orthorhombic Al-Ti compound Al₂Ti (Cmmm), randomly distributed substitutional Ti on Al sites, 6.2 per 100 lattice sites, i.e. 9% of the Al sublattice, ferromagnetic initialization, static lattice, directionally averaged; r²SCAN + Kubo-Greenwood on PBEsol geometries (remark: this functional tends to overestimate metals' moments; relaxed without spin); spin-up residual resistivity (spin parallel to the initial moments) 280 uOhm cm; ρ_0↓ (↓ = spin antiparallel to the starting moments) 250 uOhm cm
orthorhombic nickel monosilicide (NiSi) (Pnma), randomly distributed substitutional V on Ni sites, 12.0 per 100 lattice sites, i.e. 24% of the Ni sublattice, ferromagnetic initialization, static lattice, directionally averaged; PBEsol + Kubo-Greenwood (remark: a cell changed shape, which a film might not allow); spin-up residual resistivity (spin parallel to the initial moments) 410 uOhm cm; ρ_0↓ (↓ = spin antiparallel to the starting moments) 410 uOhm cm
tetragonal titanium trialuminide (Al₃Ti) (I4/mmm), randomly distributed substitutional Ti on Al sites, D022 (TiAl3-type), site fraction 3.1 per 100, equal to 4% of Al sites, ferromagnetic initial guess, no lattice vibrations, isotropic average; r²SCAN + Kubo-Greenwood on PBEsol geometries (remark: this functional tends to overestimate metals' moments; relaxed without spin); spin-up residual resistivity (spin parallel to the initial moments) 140 uOhm cm; ρ_0↓ (↓ = spin antiparallel to the starting moments) 140 uOhm cm